First-principles data

With CCSD(T)//ωB97X-D3(BJ), we obtain for the electron-attachment-induced fragmentation of vapor-phase MoCl3Br into MoCl2Br⁻ and neutral Cl (remark: not checked against measurements; a large triples correction) a thermodynamic threshold (T = 0 K) of 0.78 eV. With LDA + Kubo-Greenwood on PBEsol geometries, we obtain for N atoms randomly occupying interstitial sites in cubic Al3Sc (Pm-3m, no. 221) (12.0 per 100 lattice sites, atoms at rest, averaged over directions) (remark: not checked against measurements) a residual electrical resistivity of 102 μΩ·cm and a residual resistivity per unit defect concentration of 8.5 μΩ cm per % of sites. With r²SCAN + T-matrix and Boltzmann transport, we obtain for Co_{In} in rhombohedral ZnInGaO4 (R3m, no. 160) (ordered model, neutral, 1e20 defects/cm³, averaged over directions) (remark: this method missed its lab check; the real, disordered material conducts heat much less well) a κph at 300 K for a 20 nm phonon-boundary scattering length of 5.37 W/m·K, a κph at 300 K for a 100 nm phonon-boundary scattering length of 9.52 W/m·K and a κph at 300 K for a 1000 nm phonon-boundary scattering length of 16.2 W/m·K. Calculations on the electron-attachment-induced fragmentation of vapor-phase SiH3(NSi2H6) into SiH2(NSi2H6)⁻ and neutral H with B2GP-PLYP-D3(BJ)//ωB97X-D3(BJ) (remark: not checked against measurements) yield a thermodynamic threshold (T = 0 K) of 2.20 eV. Calculations on a surface Ni atom (bonded to H, 6 Al and 4 Ni; 0.2 Å below the adsorbate-free surface's top heavy atom; one of 3 alike) beside reacted trisilylamine (split into H7NSi3 (on Al and Ni) and 2 × H (on Ni)) on pristine NiAl(110) (coverage 1.08 per nm²) with r²SCAN on r²SCAN+rVV10 geometries (remark: other products may be lower) yield a ground-state Bader charge of Ni of -1.60 e and a net Bader charge of the core-ionized nickel atom, core-hole charge included of -0.83 e. Calculations on wurtzite GaN with Zn on 8.33% of the cation sites and Zr on 8.33% of the cation sites (stress-free, one quasi-random Ga40Zn4Zr4N48 cell) with r²SCAN+rVV10 yield an effective coordination number of gallium of 4.0, a mean bond length around Ga of 1.948 Å, an effective coordination number of zinc of 4.0, a mean bond length around Zn of 2.034 Å, an effective coordination number of zirconium of 4.0 and a mean bond length around Zr of 2.058 Å. Calculations on the gas-phase reaction GaH3(CO) → GaH3 + CO with CCSD(T)//PBE0-D3(BJ) yield a BDE_298 of 29.4 kJ/mol. With rev-vdW-DF2, we obtain for a 6-atom Ru cluster on a free monolayer of MoS2, with one top S in 16 missing (lowest form found, unreacted with the surface) (remark: the same calculation in r2SCAN+rVV10 missed its lab check) an E/atom above the bulk metal of 2.10 eV and a cluster binding energy per atom with respect to atoms in vacuum (> 0 if bound) of 5.06 eV.